the aqueous-phase H⁺ dissociation step from C5H8NO4⁻ to C5H7NO4²⁻ (ligand, in any protonation state: L-glutamate) was studied in r²SCAN-D4/SMD//B3LYP-D4 with no outer waters and a literature proton hydration energy (remark: the same calculation in ωB97M-V/SMD missed its lab check; the method's mean absolute error on like measurements is 3.4 log units), where its pKa at 25 °C equals 15.7.
a symmetric Σ9 (221)[1-10] tilt boundary with Al-for-Ru substitution in RuAl (CsCl prototype) (solute coverage 1.25 atoms/nm²) was studied in r²SCAN, where its shortest Al-Ru distance equals 2.45 Å, its shortest Al-Al distance equals 2.53 Å, its Bader charge of the Al solute equals 1.48 e and its expansion normal to the boundary, relative to the clean one equals 0.06 Å.
Within optB88-vdW//rev-vdW-DF2, the reaction Ru(CH3C(CH2)C(CH2)CH2)(CO)3* → Ru(CO)3* + CH3C(CH2)C(CH2)CH2* on Ru/Si-terminated CsCl-type RuSi(110) (remark: this method puts whole depositions too far uphill) is found to have a reaction energy (each species adsorbed separately) of -0.10 eV.
An O atom (bonded to 2 Ga and 1 Zn; 3.00 Å from the defect) at an O vacancy (charge 0; the missing O was bonded to 1 In, 2 Ga and 1 Zn; nearest metals Ga at 1.7 Å, Ga at 1.7 Å, Zn at 1.8 Å, In at 2.7 Å and Ga at 3.2 Å) in a-InGaZnO (In:Ga:Zn = 1:3:6) was studied in LAK on r²SCAN geometries (remark: such values missed their lab check; a learned potential made the glass), where its quadrupole coupling C_Q of ¹⁷O equals 4.67 MHz.
CH3CH2O adsorbed on Mo(110) precovered with 10.7 F per nm² (1.12 nm² cell) was studied in rev-vdW-DF2 (remark: the layer has a lower arrangement that the search missed), where its shortest bond from adsorbate O to surface Mo equals 2.10 Å, its C-H bond length within the adsorbate equals 1.10 Å, its C-C bond length within the adsorbate equals 1.51 Å and its C-O bond length within the adsorbate equals 1.48 Å.
Within r²SCAN ΔSCF, a missing nitrogen atom neighboring hydrogen in an interstitial position in N2OSi2 in Cmc2_1 (charge -2, atom: N with 3 Si at 1.68 to 1.93 Å, 2.5 Å from the defect) (remark: such values missed their lab check) is found to have a core-level N 1s binding-energy shift (relative to the perfect crystal) of -2.48 eV, an initial-state part of the N 1s shift (relative to the perfect crystal) of -2.16 eV and a final-state (screening) part of the N 1s shift (relative to the perfect crystal) of -0.32 eV.
Within HSE06 ΔSCF, an O atom (bonded to 3 Al at 1.76 to 1.93 Å; 5.7 Å into the amorphous Al2O3 from the interface) in a stack of Al2O3 on In-terminated InP(001) (remark: atoms' shifts narrowly missed their lab check; one small model of the interface) is found to have a core-level O 1s binding-energy shift (relative to the mean line inside the amorphous Al2O3) of -0.59 eV.
The reaction [C2H3O2]* + Ta(NMe2)5 → NMe2* + [C2H3O2]Ta(NMe2)4 (Ta(NMe2)5 = pentakis(dimethylamido)tantalum) at a full inhibitor layer of acetic acid (bound by AcOH + OH* → C2H3O2* + H2O; 3.4 per nm²), less one molecule per cell, on amorphous SiO2 film surface with an areal OH density of 4.1/nm² (1.45 nm² periodic slab model) was studied in ωB97M-V//r²SCAN+rVV10 (remark: not checked against measurements; one patch of a glass that a learned potential made; the separated products may be too high; the slab has a lower form), where its reaction energy (from the separated reactants to the separated products) equals -0.38 eV.
Within HSE06 (partly with r²SCAN force constants) + T-matrix and Boltzmann transport, S on P's site in zinc-blende GaP in F-43m (charge +1, no free-carrier scattering, 1e20 defects/cm³) (remark: the same calculation in r2SCAN missed its lab check on dopants that give free carriers; the defect's scattering is probably a little low) is found to have a reduction of the lattice thermal conductivity at 300 K of 23 % and an added thermal resistivity at 300 K of 2.7 m K/kW.
Within r²SCAN on r²SCAN+rVV10 geometries, a surface O atom (bonded to Ga, Zn and In, and to Hf of the adsorbate; 1.7 Å below the adsorbate-free surface's top heavy atom) beside intact adsorbed Hf(NMe2)4 on clean amorphous InGaZnO4 (coverage 0.86 × 10¹⁴ cm⁻²) (remark: one small patch, and a learned potential made the glass; partly dissociated, with a bond stretched by over 18%) is found to have a Bader charge of O (ground state) of -1.33 e and a Bader charge of O (with the core hole, counting its charge) of -0.83 e.
the 4-cation-layer free-standing (0001) slab of hexagonal wurtzite AlN (P63mc) (bare, faces named by its polarization as cut) was studied in r²SCAN on r²SCAN+rVV10 geometries (remark: not checked against measurements; the film left that phase as it relaxed, and what it became depends on the search), where its excess energy per surface area (mean of both faces, relative to the crystal) equals 2.302 J/m², its energy relative to the bulk wurtzite (P63mc) phase equals 598.4 meV per cation and its vacuum level at the polarization's positive face minus that at its negative face equals -0.02 eV.
Within ωB97X-D3(BJ), gaseous MnCp(NH2)⁺ (quintet, cation of: amido(cyclopentadienyl)manganese) is found to have a shortest Mn-C distance (center to ligand) of 2.224 Å, a longest Mn-C distance (center to ligand) of 2.267 Å, a Mn-N distance of 1.825 Å and a Cp-Mn-N angle of 180 degrees.
wurtzite Al0.75Sc0.25N with Gd on 8.33% of the cation sites (stress-free, one quasi-random Al32Sc12Gd4N48 cell, single domain) was studied in GGA-PBEsol (remark: the same calculation in r2SCAN+rVV10 missed its lab check), where its piezoelectric constant d33 equals 22.1 pm/V, its piezoelectric constant d31 equals -8.4 pm/V, its piezoelectric constant d15 equals -3.7 pm/V and its piezoelectric constant d33,f of a clamped film (along c) equals 11.94 pm/V.
Within B3LYP-D4/C-PCM, the second intermediate in the aqueous cleavage of the Ge-N bond of Ge(OH)3-NH2 (a cluster model of the oxidised surface of a nitride of Ge) by F⁻ (3 further explicit waters, etchant at 1 mol/L, associative path; at this point: adduct) is found to have a Ge-N distance (bond to the leaving group) of 2.035 Å, a Ge-F distance (new bond) of 1.875 Å and an angle between the new bond and the bond to the leaving group of 174 degrees.
As-doped Ti(0001) (one substitutional dopant, site 4.5 Å below the surface) was studied in rev-vdW-DF2 (remark: this method missed its lab check on pure metals; magnetic, but relaxed without spin), where its substitution energy (As taken from gaseous AsH3 minus 3/2 H2, Ti returned to solid Ti) equals -2.72 eV.
the gas-phase electron-impact dissociative ionization CuCl(PH3) + e⁻ → Cl⁺ + Cu(PH3) + 2e⁻ was studied in CCSD(T)//ωB97X-D3(BJ) (remark: not checked against measurements), where its thermochemical threshold energy at 0 K equals 18.01 eV.
Within rev-vdW-DF2, rock-salt CNb in Fm-3m (remark: not checked against measurements) is found to have a harmonic free energy of formation at 200 °C of -0.639 eV/atom, a harmonic free energy of formation at 300 °C of -0.638 eV/atom and a harmonic free energy of formation at 400 °C of -0.637 eV/atom.
Within ωB97X-D3(BJ), gaseous RhH2Cl (name: chlorodihydridorhodium) (remark: a species has a lower, rearranged form) is found to have a Hirshfeld charge on the Rh atom of 0.34 e, a Hirshfeld charge on each H atom of -0.04 e and a Hirshfeld charge on the Cl atom of -0.25 e.
A C atom (bonded to 3 H and N; one of 6 alike) of gaseous tris(dimethylamido)aluminium (Al(NMe2)3) (isolated, in vacuum) was studied in r²SCAN ΔSCF on r²SCAN+rVV10 geometries (remark: its lab check passed, but lacked some of these elements), where its core-level C 1s binding energy (from the vacuum level, calibrated to one measured line) equals 291.05 eV, its core-level C 1s binding-energy shift (relative to C bonded to 4 H in gaseous CH4) equals 0.21 eV, its initial-state part of the C 1s shift (relative to C bonded to 4 H in gaseous CH4) equals 0.94 eV and its final-state (screening) part of the C 1s shift (relative to C bonded to 4 H in gaseous CH4) equals -0.73 eV.
Within RPBE-D3//r²SCAN+rVV10, SiMe3F adsorbed on hydroxylated monoclinic HfO2(-111), with 2.3 terminal OH and 2.3 bridging OH per nm² (0.76 intact molecules per nm²) (remark: not checked against measurements; at best metastable, as a reacted form is lower in r2SCAN+rVV10) is found to have an adsorption energy (negative if bound) of -0.81 eV.
Within r²SCAN+rVV10, wurtzite AlN carrying Hf on the cation sublattice at 2.08% site occupancy and C on the anion sublattice at 2.08% site occupancy (cell and ions relaxed to zero stress, one Al47HfCN47 SQS cell, single ferroelectric domain) (remark: not checked against measurements) is found to have an elastic constant C11 of 400 GPa, an elastic constant C12 of 144 GPa, an elastic constant C13 of 109 GPa, an elastic constant C33 of 369 GPa and an elastic constant C44 of 123 GPa.
Within optB88-vdW//rev-vdW-DF2, CO2* on Co/Si-terminated CoSi2(110) (remark: the same calculation in rev-vdW-DF2 missed its lab check on binding energies) is found to have a harmonic free energy of adsorption at 10 Pa (200 °C) of 0.57 eV, a harmonic free energy of adsorption at 10 Pa (300 °C) of 0.83 eV and a harmonic free energy of adsorption at 10 Pa (400 °C) of 1.08 eV.
Within r²SCAN, the (10-13)[1-210] symmetrical tilt boundary in hexagonal close-packed hafnium (remark: this method missed its lab check) is found to have a grain boundary energy of 0.416 J/m² and an excess volume per area of 0.19 Å.
the reaction of ZnCl2 with Si2H6 to form Zn(SiH3)Cl and SiH3Cl in the gas phase was studied in transition-state theory with Eckart tunneling on ωB97M-V//ωB97X-D3(BJ) (remark: not checked against measurements), where its log10 of the reaction probability per collision (100 °C, high-pressure limit) equals -20.5, its log10 of the reaction probability per collision (200 °C, high-pressure limit) equals -16.9, its log10 of the reaction probability per collision (300 °C, high-pressure limit) equals -14.6 and its log10 of the reaction probability per collision (400 °C, high-pressure limit) equals -13.0.
Within PBEsol on r²SCAN+rVV10 geometries, BaTiO3 in the perovskite structure with 1 vacant Ba site and 1 vacant O site for every 8 formula units (lowest-energy configuration found, zero stress, space group Cm, pseudocubic axes with a ≤ b ≤ c) (remark: not checked against measurements) is found to have a mean Born effective charge of Ba along a of 2.66 e, a mean Born effective charge of Ba along b of 2.66 e, a mean Born effective charge of Ba along c of 2.94 e, a mean Born effective charge of Ti along a of 6.49 e, a mean Born effective charge of Ti along b of 6.49 e and a mean Born effective charge of Ti along c of 5.06 e.
the reactant complex of the gas-phase abstraction Ir(EtCp)(cod) + OH → Ir(cyclo[C(CH2CH2)CHCHCHCH])(cod) + H2O (doublet; cod: 1,5-cyclooctadiene) was studied in ωB97X-D3(BJ), where its C-H distance (bond that the reaction breaks) equals 1.10 Å, its C-H Mayer bond order (bond that the reaction breaks) equals 0.97, its O-H distance (bond that the reaction forms) equals 2.55 Å and its O-H Mayer bond order (bond that the reaction forms) equals 0.00.
Within CCSD(T)//PBE0-D3(BJ), the gas-phase reaction WOBr3 → WOBr2 + Br (remark: not checked against measurements; a ground state's spin is unsure) is found to have a reaction enthalpy at 298 K of 301.1 kJ/mol.
Within r²SCAN, oxygen vacancy in amorphous In–Ga–O (In:Ga = 1:2) (180-atom model no. 3) (remark: a learned potential made the glass; not checked against measurements; the RPA puts such levels lower in energy) is found to have a transition level below conduction band (+2/0, between each charge's most stable site) of -0.34 eV.
the fcc Cu(111) / 4 atomic planes of fcc Rh(111) / fcc Cu(111) junction (ordered from bottom to top, strained by ≤ 3.9%, parallel close-packed rows, top and bottom leads aligned) was studied in LAK + Landauer transport (remark: the same calculation in r2SCAN missed its lab check on sharp joins of pure metals; an idealized interface), where its specific resistance equals 0.257 fΩ m², its mean electron reflection probability equals 22.2 % and its Landauer conductance per area equals 0.8627 ×10¹⁵ S/m².
the gas-phase reaction As(OH)3 → As(OH)2 + OH was studied in a collision-limit estimate on r²SCAN-D4//PBE0-D3(BJ) (remark: not checked against measurements), where its log10 of an upper bound on the high-pressure rate constant in s⁻¹ (200 °C) equals -22.6, its log10 of an upper bound on the high-pressure rate constant in s⁻¹ (300 °C) equals -15.5 and its log10 of an upper bound on the high-pressure rate constant in s⁻¹ (400 °C) equals -10.5.
Within transition-state theory on rev-vdW-DF2//r²SCAN+rVV10, the reaction MoCl5 → MoCl4* + Cl* (dissociative adsorption) on clean (0001) surface of Ru (1.01 nm² simulation cell) (remark: r2SCAN+rVV10 missed its lab check on barriers) is found to have a log10 of the rate constant of crossing the barrier in s⁻¹ (from the adsorbed state, 100 °C) of 10.9, a log10 of the rate constant of crossing the barrier in s⁻¹ (from the adsorbed state, 200 °C) of 11.4, a log10 of the rate constant of crossing the barrier in s⁻¹ (from the adsorbed state, 300 °C) of 11.6 and a log10 of the rate constant of crossing the barrier in s⁻¹ (from the adsorbed state, 400 °C) of 11.8.
Within r²SCAN+rVV10, the etch step (*Ge)(*Si)SiH2 + H(g) → (*Ge)SiH3 + *Si• (H• breaking the Si-Si back bond; once the site has reacted with 1 H2) on Si0.5Ge0.5(100)-(2×1), with one H on each dimer atom (at a site with one Si that starts bonded to H at 1.49, H at 1.49, Si at 2.35 and Ge at 2.39 Å, whose 2.35 Å bond breaks, 1.22 nm² cell) (remark: its k-points omit Γ, so the gap may be too wide; one random arrangement of the alloy) is found to have a highest occupied level of the slab (before the step, relative to vacuum) of -5.06 eV and a lowest unoccupied level of the slab (before the step, relative to vacuum) of -3.32 eV.